Calculated properties

r2SCAN+rVV10 run on BaMg2P2(0001)/hexagonal BN(0001) finished: W_sep = 0.36 J m⁻², d_min (film–substrate) = 2.90 Å, interfacial dipole shift = 0.71 eV
r2SCAN+rVV10 run on InP(110)/Rb2Te(110) finished: W_sep = 0.57 J m⁻², d_min (film–substrate) = 2.85 Å, interfacial dipole shift = 1.90 eV
r2SCAN with HSE06 band edges run on interface between Rh2P and diamond(110) (remark: this method failed its lab check) finished: Ec − EF at the interface = 4.30 eV, EF − Ev at the interface = 0.99 eV
r2SCAN+rVV10 run on tetragonal BaTiO3(110) (distorted by relaxation)/single-layer MoSe2 (remark: it rests on a soft mode; an idealized interface; this method failed its lab check) finished: inverse areal capacitance of the interface with ions free to relax = 7.6 m²/F, relaxed-ion EOT penalty = 2.6 Å